Relaxed structures from a DFT study of the etch step (*O)3SiF + HCl(g) → (*O)2SiClF + *OH (HCl breaking the Si-O back bond; once the site has reacted with 1 HF) on bare α-quartz SiO2(0001), closed by siloxane bridges

They can include metastable forms, forms that only their symmetry keeps from distorting, and reference structures, such as a clean host or a free molecule. Many lattices were held, and may come from another functional. Learned potentials proposed many of the starting structures, and made any amorphous part.

A slab (1 Cl, 1 F, 16 H, 77 O and 35 Si atoms), relaxed in r2SCAN+rVV10 with the first 56 atoms held:
130
Lattice="12.8783 0 0 -6.4392 11.153 0 0 0 25" pbc="T T F"
O 4.898 0.035 6
H 0.004 0.703 6.009
O 0.299 1.628 6
H 8.283 2.296 6.009
O 8.578 3.221 6
H 3.683 3.89 6.009
O 3.978 4.815 6
H -0.916 5.483 6.009
O -0.621 6.408 6
H 7.363 7.076 6.009
O 7.658 8.001 6
H 2.764 8.669 6.009
O 3.058 9.595 6
H -1.836 10.263 6.009
H 6.634 0.006 6.192
H 2.035 1.599 6.192
H 10.314 3.192 6.192
H 5.714 4.786 6.192
H 1.115 6.379 6.192
H -3.484 7.972 6.192
H 4.794 9.565 6.192
O 7.541 0.274 6.441
O 2.942 1.867 6.441
O -1.658 3.46 6.441
O 6.621 5.053 6.441
O 2.022 6.647 6.441
O -2.578 8.24 6.441
O 5.701 9.833 6.441
Si 4.106 0.968 7.098
Si -0.493 2.562 7.098
Si 7.786 4.155 7.098
Si 3.187 5.748 7.098
Si -1.413 7.341 7.098
Si 6.866 8.935 7.098
Si 2.267 10.528 7.098
O 9.677 0.513 7.697
O 5.077 2.107 7.697
O 0.478 3.7 7.697
O 8.757 5.293 7.697
O 4.157 6.887 7.697
O -0.442 8.48 7.697
O -5.042 10.073 7.697
O -0.869 1.538 8.291
O 7.41 3.131 8.291
O 2.81 4.724 8.291
O -1.789 6.317 8.291
O 6.49 7.911 8.291
O 1.891 9.504 8.291
O -2.709 11.097 8.291
Si 10.744 0.739 8.89
Si 6.144 2.333 8.89
Si 1.545 3.926 8.89
Si -3.054 5.519 8.89
Si 5.225 7.113 8.89
Si 0.625 8.706 8.89
Si -3.974 10.299 8.89
O 10.212 4.052 9.411
O 4.705 10.434 9.439
O 6.551 0.881 9.45
O 1.935 2.477 9.465
O 5.643 5.664 9.455
O 0.974 7.243 9.485
O -3.546 8.854 9.458
O 10.17 1.584 10.139
O 5.541 3.165 10.127
O 0.93 4.747 10.142
O -3.633 6.354 10.136
O 4.622 7.944 10.128
O 0.069 9.553 10.145
O -4.582 11.132 10.128
Si 1.856 1.474 10.724
Si 10.288 3.098 10.709
Si 5.569 4.665 10.713
Si -3.623 7.856 10.717
Si 4.622 9.448 10.707
Si 0.051 11.058 10.728
Si 0.934 6.257 10.754
H -0.485 3.807 11.043
O -1.262 3.49 11.522
O 5.177 0.001 11.676
O 7.731 0.307 11.688
O 0.538 1.612 11.661
O 3.107 1.82 11.683
O 4.264 4.8 11.667
O 6.842 4.965 11.664
O -0.349 6.235 11.746
O 2.197 6.616 11.688
O 7.939 7.983 11.656
O -2.366 8.178 11.685
O 3.309 9.567 11.652
O 5.873 9.794 11.667
O 9.12 3.27 11.809
Si 7.865 0.36 13.308
Si 0.483 1.479 13.288
Si 3.236 1.911 13.299
Si 4.232 4.624 13.291
Si 6.985 5.063 13.278
Si 2.333 6.7 13.309
Si 7.895 7.822 13.279
Si -2.246 8.278 13.304
Si 3.277 9.42 13.28
Si 6.011 9.891 13.282
Si -1.304 11.005 13.304
Si 8.97 3.043 13.405
Si -0.4 6.143 13.381
O 8.939 1.469 13.741
O 4.277 3.066 13.684
O 7.989 6.258 13.668
O 3.356 7.868 13.692
O -1.224 9.446 13.702
O -5.845 11.063 13.655
O 6.551 8.479 13.84
O 1.929 10.075 13.835
O 3.778 0.501 13.856
O 6.405 0.623 13.938
O 1.778 2.219 13.915
O 7.562 3.682 13.851
O 2.894 5.295 13.858
O 5.532 5.34 13.919
O -1.744 6.858 13.88
O 0.879 6.964 13.939
O -3.706 8.567 13.921
O 4.556 10.17 13.913
O -0.84 2.066 13.961
O -0.299 4.652 13.954
O 10.109 3.781 14.264
Si -1.223 3.5 14.586
H 9.299 5.955 15.528
F -1.003 3.466 16.136
Cl -3.469 6.117 16.795

A slab (1 Cl, 1 F, 16 H, 77 O and 35 Si atoms), relaxed in r2SCAN+rVV10 with the first 56 atoms held:
130
Lattice="12.8783 0 0 -6.4392 11.153 0 0 0 25" pbc="T T F"
O 4.898 0.035 6
H 0.004 0.703 6.009
O 0.299 1.628 6
H 8.283 2.296 6.009
O 8.578 3.221 6
H 3.683 3.89 6.009
O 3.978 4.815 6
H -0.916 5.483 6.009
O -0.621 6.408 6
H 7.363 7.076 6.009
O 7.658 8.001 6
H 2.764 8.669 6.009
O 3.058 9.595 6
H -1.836 10.263 6.009
H 6.634 0.006 6.192
H 2.035 1.599 6.192
H 10.314 3.192 6.192
H 5.714 4.786 6.192
H 1.115 6.379 6.192
H -3.484 7.972 6.192
H 4.794 9.565 6.192
O 7.541 0.274 6.441
O 2.942 1.867 6.441
O -1.658 3.46 6.441
O 6.621 5.053 6.441
O 2.022 6.647 6.441
O -2.578 8.24 6.441
O 5.701 9.833 6.441
Si 4.106 0.968 7.098
Si -0.493 2.562 7.098
Si 7.786 4.155 7.098
Si 3.187 5.748 7.098
Si -1.413 7.341 7.098
Si 6.866 8.935 7.098
Si 2.267 10.528 7.098
O 9.677 0.513 7.697
O 5.077 2.107 7.697
O 0.478 3.7 7.697
O 8.757 5.293 7.697
O 4.157 6.887 7.697
O -0.442 8.48 7.697
O -5.042 10.073 7.697
O -0.869 1.538 8.291
O 7.41 3.131 8.291
O 2.81 4.724 8.291
O -1.789 6.317 8.291
O 6.49 7.911 8.291
O 1.891 9.504 8.291
O -2.709 11.097 8.291
Si 10.744 0.739 8.89
Si 6.144 2.333 8.89
Si 1.545 3.926 8.89
Si -3.054 5.519 8.89
Si 5.225 7.113 8.89
Si 0.625 8.706 8.89
Si -3.974 10.299 8.89
O 6.564 0.886 9.447
O 10.241 4.051 9.382
O 5.638 5.653 9.421
O 4.721 10.433 9.435
O 1.925 2.474 9.463
O 0.908 7.237 9.518
O -3.529 8.865 9.48
O 10.152 1.57 10.127
O 5.555 3.168 10.136
O -3.622 6.354 10.142
O 4.64 7.943 10.139
O 0.09 9.567 10.146
O -4.613 11.133 10.117
O 0.94 4.744 10.151
Si 1.839 1.472 10.722
Si 10.248 3.089 10.676
Si 5.558 4.678 10.694
Si -3.594 7.854 10.73
Si 4.647 9.453 10.707
Si 0.087 11.07 10.729
Si 0.916 6.242 10.787
H -0.543 3.76 11.107
O 3.129 1.781 11.643
O -1.336 3.444 11.558
O 4.241 4.826 11.631
O 6.811 5.046 11.649
O 5.221 0.01 11.686
O 7.771 0.326 11.682
O 0.534 1.65 11.683
O 8.987 3.251 11.667
O 2.188 6.669 11.684
O 7.974 7.989 11.676
O -2.327 8.149 11.701
O 3.339 9.588 11.657
O 5.904 9.797 11.663
O -0.323 6.125 11.842
Si 7.922 0.422 13.299
Si 0.504 1.531 13.318
Si 3.29 1.911 13.252
Si 8.921 3.129 13.278
Si 4.208 4.652 13.255
Si 6.94 5.111 13.264
Si 2.335 6.746 13.303
Si 7.924 7.836 13.297
Si -2.208 8.282 13.319
Si 3.312 9.452 13.284
Si 6.045 9.919 13.276
Si -1.247 11.017 13.311
Si -0.371 6.138 13.483
O 4.312 3.09 13.62
O 8.981 1.569 13.695
O 7.969 6.272 13.698
O 3.377 7.897 13.694
O -1.186 9.456 13.707
O -5.834 11.107 13.653
O 7.496 3.699 13.79
O 2.867 5.315 13.827
O 3.835 0.521 13.854
O 6.457 0.651 13.937
O 1.847 2.24 13.864
O 10.079 4.049 13.923
O 5.488 5.395 13.899
O -1.721 6.875 13.941
O 6.591 8.518 13.856
O -3.67 8.573 13.934
O 1.991 10.147 13.852
O 4.595 10.197 13.914
O 0.895 7.04 13.951
O -0.704 2.183 14.162
O -0.23 4.738 14.227
H 9.768 4.785 14.462
Si -0.52 3.461 15.155
F 0.773 3.26 16.04
Cl -1.921 3.627 16.61

A slab (1 Cl, 1 F, 16 H, 77 O and 35 Si atoms), relaxed in r2SCAN+rVV10 with the first 56 atoms held:
130
Lattice="12.8783 0 0 -6.4392 11.153 0 0 0 25" pbc="T T F"
O 4.898 0.035 6
H 0.004 0.703 6.009
O 0.299 1.628 6
H 8.283 2.296 6.009
O 8.578 3.221 6
H 3.683 3.89 6.009
O 3.978 4.815 6
H -0.916 5.483 6.009
O -0.621 6.408 6
H 7.363 7.076 6.009
O 7.658 8.001 6
H 2.764 8.669 6.009
O 3.058 9.595 6
H -1.836 10.263 6.009
H 6.634 0.006 6.192
H 2.035 1.599 6.192
H 10.314 3.192 6.192
H 5.714 4.786 6.192
H 1.115 6.379 6.192
H -3.484 7.972 6.192
H 4.794 9.565 6.192
O 7.541 0.274 6.441
O 2.942 1.867 6.441
O -1.658 3.46 6.441
O 6.621 5.053 6.441
O 2.022 6.647 6.441
O -2.578 8.24 6.441
O 5.701 9.833 6.441
Si 4.106 0.968 7.098
Si -0.493 2.562 7.098
Si 7.786 4.155 7.098
Si 3.187 5.748 7.098
Si -1.413 7.341 7.098
Si 6.866 8.935 7.098
Si 2.267 10.528 7.098
O 9.677 0.513 7.697
O 5.077 2.107 7.697
O 0.478 3.7 7.697
O 8.757 5.293 7.697
O 4.157 6.887 7.697
O -0.442 8.48 7.697
O -5.042 10.073 7.697
O -0.869 1.538 8.291
O 7.41 3.131 8.291
O 2.81 4.724 8.291
O -1.789 6.317 8.291
O 6.49 7.911 8.291
O 1.891 9.504 8.291
O -2.709 11.097 8.291
Si 10.744 0.739 8.89
Si 6.144 2.333 8.89
Si 1.545 3.926 8.89
Si -3.054 5.519 8.89
Si 5.225 7.113 8.89
Si 0.625 8.706 8.89
Si -3.974 10.299 8.89
O 10.212 4.053 9.411
O 4.711 10.434 9.439
O 6.549 0.88 9.451
O 1.931 2.478 9.471
O 5.643 5.665 9.457
O 0.983 7.244 9.481
O -3.545 8.856 9.462
O 10.169 1.584 10.139
O 5.539 3.165 10.125
O 0.928 4.75 10.14
O -3.633 6.357 10.134
O 4.624 7.944 10.129
O 0.064 9.551 10.143
O -4.582 11.133 10.127
Si 1.855 1.473 10.729
Si 10.294 3.098 10.709
Si 5.571 4.663 10.714
Si -3.623 7.857 10.721
Si 4.627 9.448 10.703
Si 0.048 11.055 10.726
Si 0.937 6.259 10.751
H -0.474 3.805 11.031
O -1.247 3.48 11.512
O 3.314 9.571 11.648
O 7.73 0.296 11.686
O 0.542 1.604 11.673
O 3.108 1.82 11.685
O 4.267 4.797 11.669
O 6.845 4.959 11.664
O -0.349 6.251 11.738
O 2.203 6.609 11.684
O 7.939 7.987 11.66
O -2.366 8.175 11.691
O 5.874 9.796 11.669
O -1.264 11.151 11.677
O 9.136 3.279 11.816
Si 7.868 0.36 13.305
Si 0.488 1.483 13.301
Si 3.241 1.909 13.301
Si 4.241 4.619 13.293
Si 6.993 5.057 13.28
Si 2.339 6.691 13.305
Si 7.901 7.812 13.284
Si -2.244 8.274 13.311
Si 3.273 9.412 13.27
Si 6.024 9.887 13.28
Si -1.301 11.002 13.305
Si 8.98 3.044 13.412
Si -0.397 6.146 13.372
O 8.952 1.463 13.721
O 4.284 3.061 13.687
O 7.989 6.254 13.665
O 3.363 7.863 13.685
O -1.223 9.445 13.706
O -5.849 11.065 13.67
O 7.563 3.67 13.846
O 6.555 8.477 13.844
O 1.937 10.076 13.836
O 3.781 0.499 13.858
O 6.409 0.622 13.936
O 1.786 2.218 13.922
O -0.296 4.647 13.917
O 2.902 5.29 13.86
O 5.539 5.334 13.922
O -1.731 6.862 13.89
O 0.887 6.96 13.935
O -3.704 8.565 13.926
O 4.559 10.164 13.913
O -0.83 2.069 13.985
O 10.113 3.77 14.284
Si -1.215 3.512 14.593
H 10.661 0.064 15.594
F -0.961 3.549 16.138
Cl 10.406 0.602 16.734

A slab (1 Cl, 1 F, 16 H, 77 O and 35 Si atoms), relaxed in r2SCAN+rVV10 with the first 56 atoms held:
130
Lattice="12.8783 0 0 -6.4392 11.153 0 0 0 25" pbc="T T F"
O 4.898 0.035 6
H 0.004 0.703 6.009
O 0.299 1.628 6
H 8.283 2.296 6.009
O 8.578 3.221 6
H 3.683 3.89 6.009
O 3.978 4.815 6
H -0.916 5.483 6.009
O -0.621 6.408 6
H 7.363 7.076 6.009
O 7.658 8.001 6
H 2.764 8.669 6.009
O 3.058 9.595 6
H -1.836 10.263 6.009
H 6.634 0.006 6.192
H 2.035 1.599 6.192
H 10.314 3.192 6.192
H 5.714 4.786 6.192
H 1.115 6.379 6.192
H -3.484 7.972 6.192
H 4.794 9.565 6.192
O 7.541 0.274 6.441
O 2.942 1.867 6.441
O -1.658 3.46 6.441
O 6.621 5.053 6.441
O 2.022 6.647 6.441
O -2.578 8.24 6.441
O 5.701 9.833 6.441
Si 4.106 0.968 7.098
Si -0.493 2.562 7.098
Si 7.786 4.155 7.098
Si 3.187 5.748 7.098
Si -1.413 7.341 7.098
Si 6.866 8.935 7.098
Si 2.267 10.528 7.098
O 9.677 0.513 7.697
O 5.077 2.107 7.697
O 0.478 3.7 7.697
O 8.757 5.293 7.697
O 4.157 6.887 7.697
O -0.442 8.48 7.697
O -5.042 10.073 7.697
O -0.869 1.538 8.291
O 7.41 3.131 8.291
O 2.81 4.724 8.291
O -1.789 6.317 8.291
O 6.49 7.911 8.291
O 1.891 9.504 8.291
O -2.709 11.097 8.291
Si 10.744 0.739 8.89
Si 6.144 2.333 8.89
Si 1.545 3.926 8.89
Si -3.054 5.519 8.89
Si 5.225 7.113 8.89
Si 0.625 8.706 8.89
Si -3.974 10.299 8.89
O 10.204 4.053 9.417
O 4.715 10.438 9.443
O 6.548 0.88 9.45
O 1.945 2.471 9.46
O 5.641 5.662 9.451
O 0.975 7.245 9.484
O -3.545 8.86 9.466
O 10.153 1.576 10.136
O 5.545 3.165 10.129
O 0.97 4.747 10.145
O -3.632 6.359 10.134
O 4.627 7.944 10.13
O 0.058 9.552 10.139
O -4.581 11.136 10.135
Si 1.884 1.48 10.721
Si 10.251 3.089 10.706
Si 5.566 4.667 10.711
Si 0.937 6.246 10.748
Si -3.617 7.857 10.723
Si 4.631 9.447 10.707
Si 0.048 11.053 10.723
H -0.479 2.981 11.354
O -1.311 3.433 11.556
O 5.18 -0.001 11.681
O 7.736 0.289 11.678
O 0.56 1.661 11.68
O 3.119 1.813 11.698
O 4.26 4.794 11.664
O 6.832 4.984 11.665
O -0.351 6.248 11.736
O 2.197 6.627 11.686
O 7.947 7.987 11.665
O -2.36 8.18 11.691
O 3.325 9.572 11.659
O 5.888 9.795 11.662
O 9.057 3.31 11.77
Si 7.88 0.357 13.294
Si 0.519 1.472 13.322
Si 3.266 1.912 13.314
Si 4.233 4.633 13.289
Si 6.98 5.074 13.28
Si 2.334 6.703 13.305
Si 7.91 7.813 13.288
Si -2.236 8.271 13.31
Si 3.295 9.418 13.285
Si 6.029 9.882 13.275
Si -1.286 10.998 13.308
Si 8.946 3.057 13.368
Si -0.392 6.149 13.364
O -5.814 11.053 13.638
O 8.951 1.481 13.695
O 4.297 3.075 13.689
O 7.991 6.255 13.672
O 3.365 7.866 13.696
O -1.213 9.441 13.709
O 7.542 3.68 13.844
O 2.89 5.293 13.849
O 6.566 8.478 13.847
O 1.953 10.084 13.842
O 3.803 0.503 13.872
O 6.424 0.62 13.933
O 1.81 2.21 13.942
O -0.288 4.65 13.931
O 5.527 5.358 13.918
O -1.732 6.854 13.887
O 0.881 6.969 13.935
O -3.694 8.566 13.93
O 4.579 10.169 13.914
O -0.806 2.06 13.987
O 10.104 3.777 14.218
Si -1.234 3.511 14.54
F -1.045 3.51 16.111
H 0.482 4.58 17.016
Cl 1.473 5.365 17.23

A slab (1 Cl, 1 F, 16 H, 77 O and 35 Si atoms), relaxed in r2SCAN+rVV10 with the first 56 atoms held:
130
Lattice="12.8783 0 0 -6.4392 11.153 0 0 0 25" pbc="T T F"
O 4.898 0.035 6
H 0.004 0.703 6.009
O 0.299 1.628 6
H 8.283 2.296 6.009
O 8.578 3.221 6
H 3.683 3.89 6.009
O 3.978 4.815 6
H -0.916 5.483 6.009
O -0.621 6.408 6
H 7.363 7.076 6.009
O 7.658 8.001 6
H 2.764 8.669 6.009
O 3.058 9.595 6
H -1.836 10.263 6.009
H 6.634 0.006 6.192
H 2.035 1.599 6.192
H 10.314 3.192 6.192
H 5.714 4.786 6.192
H 1.115 6.379 6.192
H -3.484 7.972 6.192
H 4.794 9.565 6.192
O 7.541 0.274 6.441
O 2.942 1.867 6.441
O -1.658 3.46 6.441
O 6.621 5.053 6.441
O 2.022 6.647 6.441
O -2.578 8.24 6.441
O 5.701 9.833 6.441
Si 4.106 0.968 7.098
Si -0.493 2.562 7.098
Si 7.786 4.155 7.098
Si 3.187 5.748 7.098
Si -1.413 7.341 7.098
Si 6.866 8.935 7.098
Si 2.267 10.528 7.098
O 9.677 0.513 7.697
O 5.077 2.107 7.697
O 0.478 3.7 7.697
O 8.757 5.293 7.697
O 4.157 6.887 7.697
O -0.442 8.48 7.697
O -5.042 10.073 7.697
O -0.869 1.538 8.291
O 7.41 3.131 8.291
O 2.81 4.724 8.291
O -1.789 6.317 8.291
O 6.49 7.911 8.291
O 1.891 9.504 8.291
O -2.709 11.097 8.291
Si 10.744 0.739 8.89
Si 6.144 2.333 8.89
Si 1.545 3.926 8.89
Si -3.054 5.519 8.89
Si 5.225 7.113 8.89
Si 0.625 8.706 8.89
Si -3.974 10.299 8.89
O 10.204 4.052 9.412
O 5.64 5.661 9.447
O 4.716 10.437 9.442
O 6.549 0.881 9.451
O 1.944 2.472 9.461
O 0.967 7.246 9.492
O -3.54 8.862 9.47
O 10.153 1.574 10.135
O 5.547 3.166 10.131
O 0.972 4.748 10.145
O -3.633 6.359 10.133
O 4.631 7.944 10.133
O 0.057 9.554 10.138
O -4.586 11.136 10.133
Si 1.88 1.479 10.721
Si 10.25 3.089 10.702
Si 5.568 4.669 10.709
Si -3.612 7.856 10.724
Si 4.637 9.449 10.708
Si 0.05 11.054 10.723
Si 0.934 6.243 10.753
H -0.487 2.96 11.362
O -1.311 3.435 11.548
O 5.182 0.001 11.68
O 7.739 0.285 11.677
O 0.558 1.664 11.682
O 3.12 1.808 11.695
O 4.259 4.798 11.662
O 6.829 4.994 11.665
O 2.2 6.63 11.684
O 7.954 7.991 11.666
O -2.352 8.167 11.692
O 3.331 9.572 11.66
O 5.893 9.797 11.663
O 9.047 3.309 11.756
O -0.341 6.234 11.757
Si 7.884 0.36 13.293
Si 0.515 1.482 13.328
Si 3.267 1.906 13.31
Si 4.243 4.628 13.283
Si 6.983 5.078 13.28
Si 2.339 6.712 13.298
Si 7.917 7.818 13.289
Si -2.227 8.267 13.311
Si 3.302 9.424 13.287
Si 6.036 9.889 13.276
Si -1.282 10.996 13.307
Si 8.948 3.062 13.356
Si -0.388 6.134 13.386
O -5.81 11.061 13.638
O 8.954 1.486 13.688
O 4.295 3.073 13.687
O 7.993 6.26 13.673
O 3.37 7.869 13.697
O -1.203 9.439 13.704
O 7.542 3.681 13.835
O 6.575 8.485 13.849
O 1.959 10.088 13.844
O 3.805 0.499 13.869
O 6.427 0.62 13.932
O 1.814 2.219 13.937
O 2.896 5.296 13.851
O 5.528 5.358 13.919
O -1.723 6.855 13.899
O -3.684 8.566 13.93
O 4.586 10.172 13.915
O -0.807 2.067 13.992
O -0.282 4.644 13.972
O 0.894 6.952 13.953
O 10.108 3.793 14.186
Si -1.246 3.507 14.576
H 2.213 4.586 15.673
F -1.121 3.487 16.137
Cl 2.146 4.228 16.904

A slab (1 Cl, 1 F, 16 H, 77 O and 35 Si atoms), relaxed in r2SCAN+rVV10 with the first 56 atoms held:
130
Lattice="12.8783 0 0 -6.4392 11.153 0 0 0 25" pbc="T T F"
O 4.898 0.035 6
H 0.004 0.703 6.009
O 0.299 1.628 6
H 8.283 2.296 6.009
O 8.578 3.221 6
H 3.683 3.89 6.009
O 3.978 4.815 6
H -0.916 5.483 6.009
O -0.621 6.408 6
H 7.363 7.076 6.009
O 7.658 8.001 6
H 2.764 8.669 6.009
O 3.058 9.595 6
H -1.836 10.263 6.009
H 6.634 0.006 6.192
H 2.035 1.599 6.192
H 10.314 3.192 6.192
H 5.714 4.786 6.192
H 1.115 6.379 6.192
H -3.484 7.972 6.192
H 4.794 9.565 6.192
O 7.541 0.274 6.441
O 2.942 1.867 6.441
O -1.658 3.46 6.441
O 6.621 5.053 6.441
O 2.022 6.647 6.441
O -2.578 8.24 6.441
O 5.701 9.833 6.441
Si 4.106 0.968 7.098
Si -0.493 2.562 7.098
Si 7.786 4.155 7.098
Si 3.187 5.748 7.098
Si -1.413 7.341 7.098
Si 6.866 8.935 7.098
Si 2.267 10.528 7.098
O 9.677 0.513 7.697
O 5.077 2.107 7.697
O 0.478 3.7 7.697
O 8.757 5.293 7.697
O 4.157 6.887 7.697
O -0.442 8.48 7.697
O -5.042 10.073 7.697
O -0.869 1.538 8.291
O 7.41 3.131 8.291
O 2.81 4.724 8.291
O -1.789 6.317 8.291
O 6.49 7.911 8.291
O 1.891 9.504 8.291
O -2.709 11.097 8.291
Si 10.744 0.739 8.89
Si 6.144 2.333 8.89
Si 1.545 3.926 8.89
Si -3.054 5.519 8.89
Si 5.225 7.113 8.89
Si 0.625 8.706 8.89
Si -3.974 10.299 8.89
O 10.21 4.052 9.412
O 4.707 10.434 9.44
O 6.551 0.881 9.451
O 1.937 2.477 9.464
O 5.644 5.665 9.457
O 0.974 7.242 9.484
O -3.546 8.855 9.459
O 10.171 1.584 10.14
O 5.541 3.165 10.126
O 0.931 4.747 10.143
O -3.633 6.355 10.136
O 4.62 7.944 10.127
O 0.07 9.553 10.146
O -4.58 11.132 10.128
Si 1.857 1.474 10.723
Si 10.287 3.097 10.71
Si 5.569 4.665 10.713
Si -3.623 7.856 10.718
Si 4.622 9.447 10.707
Si 0.052 11.058 10.728
Si 0.935 6.257 10.754
H -0.483 3.801 11.044
O -1.263 3.492 11.524
O 5.178 0.001 11.677
O 7.732 0.308 11.69
O 0.538 1.613 11.659
O 3.106 1.821 11.684
O 4.264 4.798 11.668
O 6.841 4.963 11.665
O -0.349 6.236 11.745
O 2.198 6.616 11.687
O 7.94 7.985 11.658
O -2.365 8.177 11.686
O 3.309 9.569 11.652
O 5.874 9.79 11.667
O 9.12 3.268 11.811
Si 7.866 0.361 13.31
Si 0.482 1.478 13.285
Si 3.235 1.912 13.3
Si 4.232 4.624 13.292
Si 6.985 5.063 13.28
Si 2.333 6.7 13.308
Si 7.897 7.82 13.281
Si -2.245 8.278 13.304
Si 3.278 9.421 13.279
Si 6.013 9.889 13.282
Si -1.304 11.005 13.304
Si 8.969 3.044 13.407
Si -0.398 6.143 13.38
O 8.939 1.47 13.745
O 4.275 3.067 13.687
O 7.99 6.258 13.666
O 3.357 7.868 13.691
O -1.224 9.446 13.703
O -5.843 11.062 13.652
O 6.553 8.479 13.844
O 1.931 10.076 13.835
O 3.778 0.502 13.856
O 6.405 0.623 13.939
O 1.776 2.219 13.914
O 7.56 3.681 13.851
O 2.895 5.296 13.859
O 5.532 5.34 13.92
O -1.742 6.858 13.882
O 0.879 6.964 13.939
O -3.704 8.564 13.923
O 4.558 10.17 13.913
O -0.842 2.064 13.956
O -0.298 4.652 13.951
O 10.11 3.782 14.265
Si -1.221 3.498 14.583
H -3.425 6.004 15.529
F -0.998 3.463 16.133
Cl -3.435 6.14 16.804

A slab (1 Cl, 1 F, 16 H, 77 O and 35 Si atoms), relaxed in r2SCAN+rVV10 with the first 56 atoms held:
130
Lattice="12.8783 0 0 -6.4392 11.153 0 0 0 25" pbc="T T F"
O 4.898 0.035 6
H 0.004 0.703 6.009
O 0.299 1.628 6
H 8.283 2.296 6.009
O 8.578 3.221 6
H 3.683 3.89 6.009
O 3.978 4.815 6
H -0.916 5.483 6.009
O -0.621 6.408 6
H 7.363 7.076 6.009
O 7.658 8.001 6
H 2.764 8.669 6.009
O 3.058 9.595 6
H -1.836 10.263 6.009
H 6.634 0.006 6.192
H 2.035 1.599 6.192
H 10.314 3.192 6.192
H 5.714 4.786 6.192
H 1.115 6.379 6.192
H -3.484 7.972 6.192
H 4.794 9.565 6.192
O 7.541 0.274 6.441
O 2.942 1.867 6.441
O -1.658 3.46 6.441
O 6.621 5.053 6.441
O 2.022 6.647 6.441
O -2.578 8.24 6.441
O 5.701 9.833 6.441
Si 4.106 0.968 7.098
Si -0.493 2.562 7.098
Si 7.786 4.155 7.098
Si 3.187 5.748 7.098
Si -1.413 7.341 7.098
Si 6.866 8.935 7.098
Si 2.267 10.528 7.098
O 9.677 0.513 7.697
O 5.077 2.107 7.697
O 0.478 3.7 7.697
O 8.757 5.293 7.697
O 4.157 6.887 7.697
O -0.442 8.48 7.697
O -5.042 10.073 7.697
O -0.869 1.538 8.291
O 7.41 3.131 8.291
O 2.81 4.724 8.291
O -1.789 6.317 8.291
O 6.49 7.911 8.291
O 1.891 9.504 8.291
O -2.709 11.097 8.291
Si 10.744 0.739 8.89
Si 6.144 2.333 8.89
Si 1.545 3.926 8.89
Si -3.054 5.519 8.89
Si 5.225 7.113 8.89
Si 0.625 8.706 8.89
Si -3.974 10.299 8.89
O 10.168 4.056 9.433
O 1.097 7.272 9.44
O -3.562 8.85 9.447
O 6.542 0.88 9.457
O 1.904 2.477 9.516
O 5.65 5.672 9.475
O 4.726 10.456 9.483
O 10.098 1.57 10.123
O 5.523 3.162 10.116
O 0.991 4.792 10.12
O -3.621 6.363 10.137
O 4.633 7.953 10.127
O 0.039 9.539 10.135
O -4.558 11.131 10.146
Si 10.323 3.069 10.684
Si 5.582 4.654 10.718
Si 0.985 6.289 10.705
Si -3.625 7.864 10.717
Si 4.641 9.444 10.733
Si 0.044 11.04 10.721
Si 1.901 1.461 10.761
O -1.057 3.296 11.22
H -0.447 2.53 11.307
O -0.356 6.462 11.592
O 7.745 0.258 11.665
O 3.131 1.815 11.734
O 4.297 4.784 11.695
O 6.881 4.892 11.653
O 2.217 6.577 11.713
O 7.939 7.968 11.662
O -2.385 8.24 11.68
O 3.337 9.533 11.691
O 5.894 9.784 11.7
O -1.254 11.138 11.691
O 0.595 1.531 11.77
O 9.344 3.393 11.923
H -0.662 4.055 12.551
Si -0.413 6.113 13.197
Si 7.898 0.327 13.28
Si 4.281 4.601 13.317
Si 7.044 5.012 13.266
Si 2.319 6.627 13.334
Si 7.927 7.767 13.283
Si -2.231 8.249 13.299
Si 3.288 9.366 13.316
Si 6.035 9.814 13.318
Si -1.265 10.966 13.316
Si 0.556 1.376 13.422
Si 3.29 1.882 13.353
O -0.312 4.523 13.354
Si 9.064 3.023 13.477
O 8.048 6.205 13.636
O 9 1.424 13.656
O 4.325 3.042 13.72
O 3.31 7.821 13.747
O -1.198 9.407 13.717
O -5.783 10.952 13.727
O -1.736 6.801 13.798
O 6.563 8.388 13.849
O 1.948 10.054 13.847
O 3.829 0.467 13.892
O 6.447 0.602 13.926
O 7.629 3.638 13.852
O 2.945 5.255 13.898
O 5.6 5.297 13.926
O 0.845 6.813 13.947
O -3.687 8.527 13.938
O -0.801 1.942 14.022
O 1.84 2.138 14.013
O 4.584 10.091 13.956
O 10.159 3.591 14.514
Si -1.52 2.77 15.213
F 10.737 1.693 16.184
Cl -0.32 3.903 16.351
